Computed values

According to PBEsol ΔSCF on HSE06 geometries, a Si atom (bonded to 1 F at 1.57 Å and 3 O at 1.58 to 1.61 Å; bonded to the added F; 4.3 Å into the amorphous SiO2 from the interface) at a Si dangling bond (backed by three O) with added F (charge 0; 4.6 Å into the amorphous SiO2 from the interface) in a stack of SiO<sub>2</sub> film on the Si(110) substrate (remark: atoms' shifts narrowly missed their lab check; one small model of the interface; the frozen core made Si's shifts 12% too large in test molecules) has a XPS binding-energy shift of Si 2p from the same atom's defect-free value of 0.84 eV, a ΔE<sub>B</sub>^initial(Si 2p) vs. the same atom without the defect of 0.64 eV and a final-state (screening) contribution to the Si 2p binding energy shift relative to the same atom in the defect-free structure of 0.20 eV.